compound; symmetry; case; functional; result
CuNiHf2; Amm2; ε_biax = +1% in the (001) plane, all other strains zero; DFT-PBE; "DOS near E_F (about ±0.2 eV) 0.985 states/eV per atom; mean carrier speed at the Fermi energy 2.194 10⁵ m/s; strain energy 3.167 meV per atom; ⟨σ_∥⟩ (tension positive) 2.891 GPa"
NiFe2; P-3m1; -; DFT-PBE; formation energy 0.04 eV atom⁻¹